compound	space group	theory	net spin moment [μB per atom]
Ni2As2O7	P1	r2SCAN+U	0.0